BEEF-vdW on rev-vdW-DF2 geometries gives an ordered monolayer of the phosphonic acid C6H7O3P (R-PO(OH)2 → RPO3H* + ½ H2, R = phenyl) on theta-TaN(0001) terminated by Ta (4.48 molecules per square nanometre, with 2 in the computational cell) (remark: not checked against measurements; the uncoated surface has a lower, rebuilt form; a packing with broken molecules is lower, so the layer may not last) a monolayer formation energy per molecule from the uncoated substrate and the vapor (negative values favorable) of -2.96 eV.
BEEF-vdW on rev-vdW-DF2 geometries predicts that an ordered monolayer of the phosphonic acid C4H11O3P (R-PO(OH)2 → RPO3* + H2, R = butyl) on clean NiAl(110) (3.46 molecules per square nanometre, with 2 in the computational cell) (remark: not checked against measurements; the molecules pull a cation off the surface, and may etch it) has a monolayer formation energy per molecule from the uncoated substrate and the vapor (negative values favorable) of -2.80 eV.
rev-vdW-DF2 predicts that an ordered monolayer of the alcohol C18H38O (R-OH → RO* + H*, R = octadecyl, H* on a surface anion) on bare rutile SnO2(110) (3.11 molecules per nm², 2 per cell) (remark: not checked against measurements; sensitive to the slab's thickness) has a monolayer formation energy per molecule from the uncoated substrate and the vapor (negative values favorable) of -3.14 eV and a ΔE_rxn per unit area (vs uncoated surface + gas, negative if exothermic) of -9.8 eV/nm².
optB88-vdW on rev-vdW-DF2 geometries gives an ordered monolayer of the sulfonic acid C10H5F17O3S (R-SO3H → RSO3* + ½ H2, R = 1H,1H,2H,2H-perfluorodecyl) on bare Pt(111) (3.75 molecules per nm², 1 per cell) (remark: not checked against measurements; includes a rearrangement of the surface) a monolayer formation energy per molecule from the uncoated substrate and the vapor (negative values favorable) of -1.77 eV.
BEEF-vdW on rev-vdW-DF2 geometries gives an ordered monolayer of the thiol C6H6S (R-SH → RS* + H*, R = phenyl, H* on a surface anion) on clean rutile GeO2(110) slab (3.74 molecules per square nanometre, with 2 in the computational cell) (remark: not checked against measurements; sensitive to the slab's thickness) a monolayer formation energy per molecule from the uncoated substrate and the vapor (negative values favorable) of -0.82 eV.
r2SCAN+rVV10 on rev-vdW-DF2 geometries predicts that an ordered monolayer of the alcohol C8H18O (R-OH → RO* + H*, R = octyl, H* on a surface anion) on clean AlN(10-10) (2.59 molecules per square nanometre, with 2 in the computational cell) (remark: not checked against measurements) has a monolayer formation energy per molecule from the uncoated substrate and the vapor (negative values favorable) of -3.93 eV.
rev-vdW-DF2 predicts that an ordered monolayer of the carboxylic acid C9H18O2 (R-COOH → RCOO* + ½ H2, R = octyl) on bare Ni(111) (4.81 molecules per nm², 1 per cell) (remark: not checked against measurements) has a monolayer formation energy per molecule from the uncoated substrate and the vapor (negative values favorable) of -1.47 eV, a ΔE_rxn per unit area (vs uncoated surface + gas, negative if exothermic) of -7.1 eV/nm² and a work function of the bare surface of 5.36 eV.
r2SCAN+rVV10 on rev-vdW-DF2 geometries predicts that an ordered monolayer of the amine C12H27N (R-NH2 → RNH2*, R = dodecyl) on adsorbate-free Ag(111) surface (5.56 molecules per square nanometre, with 2 in the computational cell) (remark: not checked against measurements; not every molecule is bonded to the surface) has a monolayer formation energy per molecule from the uncoated substrate and the vapor (negative values favorable) of -1.58 eV.
BEEF-vdW on rev-vdW-DF2 geometries gives an ordered monolayer of the carboxylic acid C9H18O2 (R-COOH → RCOO* + H*, R = octyl, H* on a surface anion) on unpassivated (0001) face of hexagonal La2O3 (2.99 molecules per square nanometre, with 2 in the computational cell) (remark: not checked against measurements; includes a rearrangement of the surface) a monolayer formation energy per molecule from the uncoated substrate and the vapor (negative values favorable) of -2.08 eV.
optB88-vdW on rev-vdW-DF2 geometries gives an ordered monolayer of the phosphonic acid C11H25O3P (R-PO(OH)2 → RPO3H* + ½ H2, R = undecyl) on adsorbate-free Au(111) surface (3.43 molecules per square nanometre, with 1 in the computational cell) (remark: not checked against measurements; without the herringbone reconstruction) a monolayer formation energy per molecule from the uncoated substrate and the vapor (negative values favorable) of -1.69 eV.
rev-vdW-DF2 gives an ordered monolayer of the phosphonic acid C18H39O3P (R-PO(OH)2 → RPO3H* + ½ H2, R = octadecyl) on adsorbate-free W(110) surface (3.54 molecules per square nanometre, with 1 in the computational cell) (remark: not checked against measurements) a monolayer formation energy per molecule from the uncoated substrate and the vapor (negative values favorable) of -4.11 eV, a ΔE_rxn per unit area (vs uncoated surface + gas, negative if exothermic) of -14.5 eV/nm² and a work function of the bare surface of 5.08 eV.
optB88-vdW on rev-vdW-DF2 geometries gives an ordered monolayer of the carboxylic acid C9H18O2 (R-COOH → RCOO* + H*, R = octyl, H* on a surface anion) on bare GaN(10-10) (4.06 molecules per nm², 2 per cell) (remark: not checked against measurements) a monolayer formation energy per molecule from the uncoated substrate and the vapor (negative values favorable) of -4.04 eV.